{"formula": "gas-phase reaction Zr(NMe2)3(NiPr2) → ZrH(NMe2)3 + iPrN=CMe2", "xc": "transition-state theory on r²SCAN-D4//PBE0-D3(BJ)", "remark": "not checked against measurements; the saddle lies below the separated products", "log10 of the high-pressure rate constant in s⁻¹ (200 °C)": -3.9, "log10 of the high-pressure rate constant in s⁻¹ (300 °C)": -0.9, "log10 of the high-pressure rate constant in s⁻¹ (400 °C)": 1.2}